{"compound": "monoclinic La24Ti11GeO60", "space_group": "#6", "method": "r2SCAN meta-GGA", "net spin moment [μB per atom]": 0.00}
{"compound": "tetragonal Sc2Ir5AlB2", "space_group": "#127", "method": "r2SCAN meta-GGA", "D_calc [g cm⁻³]": 13.79, "energy relative to the most stable decomposition products [meV/atom]": -76, "cohesive energy [eV atom⁻¹]": 6.95, "density of states at the Fermi energy [per eV per atom]": 0.09}
{"compound": "trigonal HfSe2", "space_group": "#164", "system": "bromine at the selenium position", "method": "a hydrogen-like model (on r2SCAN+rVV10's band mass)", "remark": "a hydrogen-like estimate", "donor ionisation energy EC − ED calculated with HSE06 [eV]": 0.01, "ionisation energy of the defect's deepest level with respect to the nearer band edge (HSE06) [eV]": 0.01}
{"compound": "Rb2SeCl4", "space_group": "P4/mmm", "method": "r2SCAN meta-GGA", "D_calc [g cm⁻³]": 2.78, "energy relative to the most stable decomposition products [meV/atom]": 31, "cohesive energy [eV atom⁻¹]": 2.77}
{"compound": "(100) cubic Zr4Ir2N surface", "space_group": "#227", "method": "r2SCAN meta-GGA", "surface energy [J/m^2]": 2.16}
{"compound": "trigonal CaAs2O6", "space_group": "#162", "system": "start: r²SCAN", "method": "GW (G₀W₀@r2SCAN)", "theoretical band gap [eV]": 6.82}
{"compound": "CaHgCd2", "space_group": "Cmcm", "system": "(001) surface", "method": "r2SCAN meta-GGA", "WF [eV]": 3.74}
{"compound": "wolframite InNbO4", "system": "copper interstitial defect", "method": "the study of a defect (r2SCAN, against HSE06's band edges, with one trapped carrier's self-interaction removed)", "defect formation energy at mid-gap under the most favorable growth conditions [eV]": 1.34, "formation energy of interstitial Cu at mid-gap, referenced to elemental Cu [eV]": 1.34}